| Compound | Space group | Case | experimental value | Theory | Remark | Mean electron effective mass [m_e] |
|---|---|---|---|---|---|---|
| ordered AgGa0.5In0.5O2 | P-3m1 | - | - | TASK | - | 0.35 |
| Cs2SiGeH6 | Pm | - | - | r²SCAN | - | 0.68 |
| Na2CrOCl5 | Cm | - | - | GGA-PBEsol | doubtful | 7.16 |
| AgZnSH | R-3m | - | - | r2SCAN+D3(BJ)-ATM+SOC | doubtful | 0.62 |
| Cs2BaMg2S4 | C2/m | - | - | r²SCAN | - | 0.35 |
| SrAl2S2Se2 | Cccm | - | - | HSE12s | - | 0.28 |
| ordered MgYCuAs0.5P1.5 | Cm | - | - | r²SCAN | doubtful | 0.50 |
| kesterite Cu2CdGeS4 | I-4 | - | - | GGA-PBEsol | - | 0.08 |
| Au2CaGeSe2Te2 | C2 | - | - | LMBJ | doubtful | 0.97 |
| VPb2I6 | C2/m | - | - | rVV10 | doubtful | 1.59 |
| LaScO3 | P21/m | - | - | LDA | - | 0.76 |
| Au3NbSeS2Te | Cm | - | - | WC | - | 0.24 |
| Ag2ZnGeS4 | Pc | - | - | GGA-PBEsol | - | 0.14 |
| ordered Ga0.5Al0.5P0.5Sb0.5 | R3m | - | - | LAK | doubtful | 0.30 |
| Pt2AgS3 | P-3m1 | - | - | r²SCAN | doubtful | 0.27 |
| PdSnSe3 | C2/m | - | - | r2SCAN+rVV10 | - | 0.31 |
| HgBe4STe4 | R3m | - | - | r²SCAN | doubtful | 0.52 |
| ZnCd5S4Se2 | Cm | - | - | r2SCAN+D4 | - | 0.14 |
| YIn5O9 | Cm | - | - | WC | - | 0.19 |
| GeSc2S4 | R3m | - | - | r2SCAN+rVV10 | - | 0.75 |
| rock-salt SrO | Fm-3m | at 4 GPa | SrO (Fm-3m) at ambient pressure: electron mass 0.77 m_e (polaron, Hall mobility) | GGA-PBEsol | - | 0.49 |
| KSc2NbO6 | R3 | - | - | r²SCAN | doubtful | 3.46 |
| ordered Mg0.25Zn0.75Se | P-43m | - | - | r2SCAN+D4 | - | 0.15 |
| HfZrTiS6 | Cm | - | - | r2SCAN+D3(BJ) | doubtful | 0.78 |
| BaSrBiF | P4/nmm | - | - | HSE06 | doubtful | 0.83 |
| Ag2HgSiSeTe3 | Cm | - | - | LDA | doubtful: the gap is so narrow that the bands may be inverted | 0.07 |
| Sc2Se3 | Pnma | - | - | r²SCAN | doubtful: the gap is so narrow that the bands may be inverted | 0.44 |
| ordered In0.5Ga0.5Te0.25Se0.5S0.25 | Cm | - | - | HSE06+D3(BJ) | - | 0.17 |
| Sr2AlVO6 | Fm-3m | - | - | HLE16 | doubtful | 1.53 |
| SrCd5Se6 | C2/m | - | - | MS-B86bl | - | 0.10 |
| InGaAlVAs4 | Pm | - | - | r²SCAN | - | 1.26 |
| K2YO6I | Fm-3m | - | - | LDA | - | 0.50 |